{"formula": "Sr2BiSnO6", "sg": "P21/c", "xc": "r2SCAN meta-GGA", "density [g/cm³]": 6.88, "energy above competing phases [meV/atom]": 43, "cohesive energy [eV/atom]": 4.81, "states at Fermi level [per eV per atom]": 0.19}
{"formula": "Cu3VTe4", "sg": "I-4c2", "xc": "r2SCAN meta-GGA", "density [g/cm³]": 6.02, "energy above competing phases [meV/atom]": 60, "cohesive energy [eV/atom]": 3.42}
{"formula": "ZnSi2CN2", "sg": "I-4m2", "xc": "r2SCAN meta-GGA", "density [g/cm³]": 4.36, "energy above competing phases [meV/atom]": 138, "cohesive energy [eV/atom]": 5.33}
{"formula": "LiVO3", "sg": "P21/c", "xc": "r2SCAN meta-GGA", "density [g/cm³]": 3.02, "energy above competing phases [meV/atom]": -8, "cohesive energy [eV/atom]": 5.49, "measured": "LiVO3 (C2/c): density = 3.005 g/cm³ (single crystal, Archimedes)"}
{"formula": "Sc4Se3S", "sg": "R-3m", "xc": "r2SCAN+rVV10", "density [g/cm³]": 4.77, "energy above competing phases [meV/atom]": 42, "cohesive energy [eV/atom]": 5.41, "states at Fermi level [per eV per atom]": 0.54}
{"formula": "CaMg4PdAl", "sg": "Cmcm", "xc": "r2SCAN meta-GGA", "density [g/cm³]": 2.99, "cohesive energy [eV/atom]": 2.64, "states at Fermi level [per eV per atom]": 0.339}
{"formula": "Cu3TeSe2", "sg": "Imm2", "xc": "r2SCAN meta-GGA", "density [g/cm³]": 6.10, "energy above competing phases [meV/atom]": 22, "cohesive energy [eV/atom]": 3.31, "states at Fermi level [per eV per atom]": 0.79}
{"formula": "AlVO4", "sg": "P2/c", "xc": "r2SCAN+U", "density [g/cm³]": 2.64}
{"formula": "Ag2CdSiS4", "sg": "I-42m", "xc": "r2SCAN meta-GGA", "density [g/cm³]": 4.51, "energy above competing phases [meV/atom]": 14, "cohesive energy [eV/atom]": 3.47}
{"formula": "ZnGaON", "sg": "Pmn21", "case": "no spin", "xc": "r2SCAN meta-GGA", "density [g/cm³]": 5.89, "cohesive energy [eV/atom]": 4.11}
{"formula": "Mg2CdV2O8", "sg": "P21/c", "xc": "r2SCAN meta-GGA", "density [g/cm³]": 3.87, "energy above competing phases [meV/atom]": 56, "cohesive energy [eV/atom]": 5.33}
{"formula": "V8O", "sg": "P42/mnm", "xc": "r2SCAN meta-GGA", "density [g/cm³]": 6.31, "energy above competing phases [meV/atom]": -31, "cohesive energy [eV/atom]": 5.01, "states at Fermi level [per eV per atom]": 0.80}
{"formula": "Nb6NiIn", "sg": "Pm-3", "xc": "r2SCAN meta-GGA", "density [g/cm³]": 8.67, "energy above competing phases [meV/atom]": 91, "cohesive energy [eV/atom]": 5.72, "states at Fermi level [per eV per atom]": 1.08}
{"formula": "SrCaCo2N2", "sg": "P-4m2", "xc": "r2SCAN meta-GGA", "density [g/cm³]": 4.78, "energy above competing phases [meV/atom]": 2, "cohesive energy [eV/atom]": 4.47}
{"formula": "Ca3SnTe4", "sg": "Pm-3m", "xc": "r2SCAN+rVV10", "density [g/cm³]": 4.87, "energy above competing phases [meV/atom]": 6, "cohesive energy [eV/atom]": 4.03}
{"formula": "In2Se3", "sg": "Pna21", "xc": "r2SCAN+rVV10", "density [g/cm³]": 5.93, "cohesive energy [eV/atom]": 3.35, "measured": "In2Se3 (phase not stated): density = 5.67 g/cm³ (300 K), cohesive energy = 3.05 eV per atom (heats of formation)"}
{"formula": "ScGe2", "sg": "Cmcm", "xc": "r2SCAN meta-GGA", "density [g/cm³]": 5.72, "energy above competing phases [meV/atom]": 20, "cohesive energy [eV/atom]": 4.50, "states at Fermi level [per eV per atom]": 0.37}
{"formula": "SrCdO2", "sg": "Pnma", "xc": "r2SCAN meta-GGA", "density [g/cm³]": 6.37, "energy above competing phases [meV/atom]": -7, "cohesive energy [eV/atom]": 4.26}
{"formula": "Bi4Te", "sg": "P-3m1", "xc": "r2SCAN+rVV10", "density [g/cm³]": 9.22, "cohesive energy [eV/atom]": 2.57, "states at Fermi level [per eV per atom]": 0.06}
{"formula": "layered LiCrO2", "xc": "r2SCAN+U", "density [g/cm³]": 4.33, "energy above competing phases [meV/atom]": -139}
{"formula": "CsCu2Se2", "sg": "I4/mmm", "xc": "r2SCAN meta-GGA", "density [g/cm³]": 5.77, "energy above competing phases [meV/atom]": -18, "cohesive energy [eV/atom]": 3.36, "states at Fermi level [per eV per atom]": 0.52}
{"formula": "Mn2NSe", "sg": "I-42d", "xc": "r2SCAN meta-GGA", "density [g/cm³]": 5.11, "energy above competing phases [meV/atom]": 178, "cohesive energy [eV/atom]": 4.03, "states at Fermi level [per eV per atom]": 0.34}
{"formula": "LiInSeS", "sg": "P3m1", "xc": "r2SCAN meta-GGA", "density [g/cm³]": 4.75, "energy above competing phases [meV/atom]": 76, "cohesive energy [eV/atom]": 3.38}
{"formula": "Sc2Te", "sg": "Pnma", "xc": "r2SCAN meta-GGA", "density [g/cm³]": 5.08, "energy above competing phases [meV/atom]": -7, "cohesive energy [eV/atom]": 4.37, "states at Fermi level [per eV per atom]": 0.80}
{"formula": "ScTa2B6", "sg": "P6/mmm", "xc": "r2SCAN meta-GGA", "density [g/cm³]": 9.41, "cohesive energy [eV/atom]": 7.22, "states at Fermi level [per eV per atom]": 0.195}
{"formula": "BeAl2S4", "sg": "Fd-3m", "xc": "r2SCAN+rVV10", "density [g/cm³]": 2.78, "energy above competing phases [meV/atom]": 2, "cohesive energy [eV/atom]": 4.63}
{"formula": "Cd3O2Se", "sg": "Pnma", "case": "no spin", "xc": "r2SCAN+rVV10", "density [g/cm³]": 6.16, "cohesive energy [eV/atom]": 3.08}
{"formula": "Tl7Bi5", "sg": "Cm", "xc": "r2SCAN+rVV10", "density [g/cm³]": 10.96, "energy above competing phases [meV/atom]": 45, "cohesive energy [eV/atom]": 2.39, "states at Fermi level [per eV per atom]": 0.41}
{"formula": "Sc3Os3Ge2B", "sg": "Pnma", "xc": "r2SCAN meta-GGA", "density [g/cm³]": 10.16, "energy above competing phases [meV/atom]": 124, "cohesive energy [eV/atom]": 6.20, "states at Fermi level [per eV per atom]": 0.50}
{"formula": "ScGeSbTe4", "sg": "Pnma", "xc": "r2SCAN meta-GGA", "density [g/cm³]": 5.34, "energy above competing phases [meV/atom]": 36, "cohesive energy [eV/atom]": 3.34}
{"formula": "Tb11CdAuGe8Si3O42", "sg": "C2/m", "xc": "r2SCAN meta-GGA", "density [g/cm³]": 7.74, "energy above competing phases [meV/atom]": 48}
{"formula": "Th2NiC2", "sg": "I4/mmm", "xc": "r2SCAN meta-GGA", "density [g/cm³]": 10.38, "cohesive energy [eV/atom]": 6.80, "states at Fermi level [per eV per atom]": 0.26}